{"compound": "subsurface interstitial N under the Si-terminated ZrSi2(021) surface", "system": "axes c < a < b, 1.6 N atoms/nm², most stable site up to 2.58 Å deep", "method": "rev-vdW-DF2", "remark": "a host atom moved far off its site", "shortest N–Zr distance [Å]": 2.43}